First-principles data

α-cristobalite SiO2(101) with 4.9 single silanols per nm², band of the wag of CH2 bonded to C and N (mixed with the umbrella of CH3 bonded to C; 4 modes per cell) at the reacting site after the step O-H* + Hf(NEt2)4 → O-Hf(NEt2)3* + HNEt2, 1.6 nm² cell / r2SCAN+rVV10 (remark: not checked against measurements; the product may have lower forms) / infrared intensity (per cell, field normal to the surface) 19 km/mol
ZrO2(-111) (monoclinic, hydroxylated, 4.5 bridging OH/nm²), band of the Zr-O stretch of O bonded to Hf and Zr (mixed with the antisymmetric Zr-O stretch of O bonded to Hf and three Zr; one mode per cell) at the reacting site before the step O-HfCl3* + H2O → O-HfCl2(OH)* + HCl (earlier: HfCl4 binds at O-H and loses Cl as HCl), simulation cell of 1.3 nm² / r2SCAN+rVV10 (remark: not checked against measurements; less sure, as it couples to atoms that were held) / infrared intensity (per cell, field normal to the surface) 23 km/mol
bare Ru(0001), band of the twist of CH2 bonded to C and three Ru (mixed with the rock of CH3 bonded to C; 2 modes per cell) at the reacting site after the step ZnEt* → Zn* + Et* (earlier: ZnEt2 dissociates at its bond to Et), 1.0 nm² cell / rev-vdW-DF2 (remark: not checked against measurements; the product may have lower forms) / infrared intensity (per cell, field normal to the surface) 0.0 km/mol
otherwise H-covered Si(110), band of the bend of SiH bonded to three Si (4 modes per cell) beside the reacting site before the step Ge2H6(g) → GeH3* + GeH3* (at two bonded surface atoms (bare Si and bare Ge)), 1.3 nm² cell / rev-vdW-DF2 (remark: not checked against measurements) / infrared intensity (per cell, field normal to the surface) 2.3 km/mol
pristine Mo(110), band of the bend of CH bonded to two C and three Mo (mixed with the C-C stretch of C bonded to three C and Mo; the 4th highest in wavenumber of 4 such; one mode per cell) at the reacting site after the step Pt(MeCp)Me3 → Pt(MeCp)Me2* + Me*, simulation cell of 1.1 nm² / r2SCAN+rVV10 (remark: not checked against measurements; other bonds also changed, which the equation doesn't show; the product may have lower forms) / infrared intensity (per cell, field normal to the surface) 0.3 km/mol
hydroxylated monoclinic HfO2(-111), with 2.3 terminal OH and 2.3 bridging OH per nm², band of the bend of OH bonded to two Hf (the lower in wavenumber of 2 such; 2 modes per cell) at the reacting site before the step O-H* + Si(nPr)Cl3 → O-Si(nPr)Cl2* + HCl, 1.3 nm² cell / PBEsol (remark: not checked against measurements; rough, from few k-points) / infrared intensity (per cell, summed over both in-plane directions) 270 km/mol
pristine Ir(111), band of the symmetric C-H stretch of CH2 bonded to C and Zn (one mode per cell) at the reacting site after the step ZnEt2 → ZnEt* + Et*, simulation cell of 1.0 nm² / rev-vdW-DF2 (remark: not checked against measurements; the product may have lower forms) / infrared intensity (per cell, field normal to the surface) 2.6 km/mol
a-InGaZnO4 surface at a coverage of 6.9 OH/nm², band of the Ga-O stretch of O bonded to Ga and Si (mixed with the Si-O stretch of O bonded to Ga and Si; one mode per cell) at the reacting site before the step O-H* + O-SiH3* → (O)2SiH2* + H2 (earlier: SiH3(NiPr2) binds at O-H and loses NiPr2 as HNiPr2), simulation cell of 1.2 nm² / rev-vdW-DF2 (remark: not checked against measurements; one small patch, and a learned potential made the glass) / infrared intensity (per cell, field normal to the surface) 2.4 km/mol
pristine Al(111), band of the skeletal bend at CH bonded to two C (mixed with the bend of CH bonded to two C; the higher in wavenumber of 2 such; one mode per cell) at the reacting site after the step RuCp2 → Ru(C5H5)* + C5H5*, simulation cell of 1.1 nm² / rev-vdW-DF2 (remark: not checked against measurements; the product may have lower forms) / infrared intensity (per cell, field normal to the surface) 2.0 km/mol
β-Si3N4(0001) with 6.0 NH2 and 6.0 NH per nm², band of the symmetric N-H stretch of weakly hydrogen-bonded NH2 bonded to Si (one mode per cell) at the reacting site after the step N-H* + RuCp2 → N-Ru(C5H5)* + CpH, 1.5 nm² cell / rev-vdW-DF2 (remark: not checked against measurements; the product may have lower forms) / infrared intensity (per cell, field normal to the surface) 41 km/mol
Ge(100)-(2×1), with one SH and one H on each dimer, and every SH on the same side of the row, band of the bend of SH bonded to Ge (mixed with the rock of CH3 bonded to Si; one mode per cell) at the reacting site after the step S-H* + SiMe3(NMe2) → S-SiMe3* + HNMe2, 1.3 nm² cell / r2SCAN+rVV10 (remark: not checked against measurements; the product may have lower forms) / infrared intensity (per cell, field normal to the surface) 0.1 km/mol
Si0.5Ge0.5(100) with OH at each dimer's Si site and H at its Ge site, arranged on alternate sides of the dimer row, band of the bend of GeH bonded to Ge and two Si (the lower in wavenumber of 2 such; one mode per cell) at the reacting site after the step O-H* + MoO2Cl2 → O-MoO2Cl* + HCl, simulation cell of 1.2 nm² / PBEsol (remark: not checked against measurements; one random arrangement of the alloy; the product may have lower forms; rough, from few k-points) / infrared intensity (per cell, summed over both in-plane directions) 470 km/mol
hydroxylated α-Al2O3(0001), with 15.3 bridging OH per nm², band of the bend of OH bonded to two Al (mixed with the rock of CH3 bonded to Si; the 3rd highest in wavenumber of 3 such; 5 modes per cell) at the reacting site before the step O-SiMe3* + Al2Me6 → O-Al2Me5* + SiMe4 (earlier: SiMe3(NMe2) binds at O-H and loses NMe2 as HNMe2), 1.4 nm² cell / rev-vdW-DF2 (remark: not checked against measurements) / infrared intensity (per cell, field normal to the surface) 29 km/mol
clean hexagonal La2O3(0001), band of the Mo-Cl stretch of Cl bonded to Mo (mixed with the La-O stretch of O bonded to La and Mo; one mode per cell) at the reacting site after the step MoO2Cl2 → MoO2Cl* + Cl*, simulation cell of 1.2 nm² / rev-vdW-DF2 (remark: not checked against measurements; the product may have lower forms) / infrared intensity (per cell, field normal to the surface) 10 km/mol